First-principles data

Cs2Na2Mg4As3P (I4mm, tetragonal), at 8 GPa | PBEsol | mean atomic volume: 22.4 Å³/atom
Re2CoGa (F-43m, cubic) | PBEsol | mean density of states in a window of roughly ±0.2 eV centred on EF: 0.468 states/eV per atom | mean carrier speed at the Fermi energy: 3.047 10⁵ m/s | near-EF spin polarization: 10.01 % | Hill shear modulus: 58.72 GPa | Young's modulus E in the Hill approximation: 164.5 GPa | C11: 305.6 GPa
Sc6YInO12 (R-3), on the lattice of Sc6YGaO12 | LMBJ | calculated lowest direct band-gap energy E_dir: 5.804 eV
CsBrF (I4/mmm) | r2SCAN | calculated E_gap: 2.88 eV
K2CdSnS4 (I-4, tetragonal) | r²SCAN+D3(BJ)-ATM | average electron effective mass: 0.37 m₀
LaPdSi (P-6m2, hexagonal), -2.4% uniaxial strain along [1-100] | r²SCAN-L | mean density of states in a window of roughly ±0.2 eV centred on EF: 0.724 states/eV per atom | mean carrier speed at the Fermi energy: 3.887 10⁵ m/s | energy difference ΔE with respect to the unstrained lattice: 3.011 meV atom⁻¹ | uniaxial stress (tension positive): -1.957 GPa
Mg2Sc2Ni (Fmmm) | PBEsol+SOC | mean density of states in a window of roughly ±0.4 eV centred on EF: 0.720 states/eV per atom
AgPS (Pnma, orthorhombic) | PET-OMat-S (machine-learned potential) | formation energy: -0.12 eV/atom